## TlHGeF6 [P1]
SevenNet-0 (machine-learned potential) results
remark: without LO-TO splitting
top optical phonon: 2423 cm⁻¹

## AgK₂Rb₂F₅ [C2/m, #12]
DSH results
computed smallest direct gap: 8.650 eV

## Ag₄SiGeS₆ [Cm, #8]
LDA results
volume: 20.4 Å³ per atom

## kesterite CZTSe [I4̄, #82]
HISS+SOC results
computed band gap: 1.09 eV
experiment: band gap = 1.05 eV (kesterite, 300 K, direct)

## W2ZrMoS8 [P3m1]
rVV10 results
elastic constant C44: 9.47 GPa
Poisson's ratio (Hill average): 0.280

## Ta4Si3Ge [C2/m]
r2SCAN results
energy of formation: -0.20 eV per atom

## SrCa₅Te₆ [C2/m, #12]
r2SCAN results
energy of formation: -1.94 eV per atom

## La₂AsSe [Pmmn, #59]
HSE06 results
remark: doubtful: it includes the strain energy of another functional's geometry
energy of formation: -2.08 eV per atom

## Pd8Te [I4/mmm], +2% uniaxial strain along [001]
PET-OMat-S (machine-learned potential) results
remark: without LO-TO splitting
top optical phonon: 179 cm⁻¹

## Sc4Sb3Se [Cmmm]
r2SCAN results
volume: 24.2 Å³ per atom

## InBiTe₂ [C2/m, #12]
HSE06 results
shear modulus (Hill average): 9.32 GPa
Young's modulus (Hill average): 25.23 GPa
highest zone-centre vibration of the computed cell: 163.7 cm⁻¹
Poisson's ratio (Hill average): 0.354
longitudinal speed of sound in a polycrystal: 2.551 km/s
transverse speed of sound in a polycrystal: 1.211 km/s

## Zn₃HgW₂O₈ [P1, #1], +2.4% uniaxial strain along [001], other dimensions held
r2SCAN results
mean distance to the nearest neighbour: 1.904 Å
shortest distance from Hg to its first shell of neighbours: 2.374 Å
longest distance from Hg to its first shell of neighbours: 2.441 Å

## ZnCd3As8 [P-3m1]
PBEsol results
volume: 20.6 Å³ per atom

## CuBC4N4 [P-43m]
PBEsol results
energy of formation: 0.25 eV per atom

## Au₂In₂SnSb [R3m, #160]
HSE06 results
volume: 24.8 Å³ per atom

## NbW₃O₈ [R3m, #160]
rVV10 results
volume: 11.9 Å³ per atom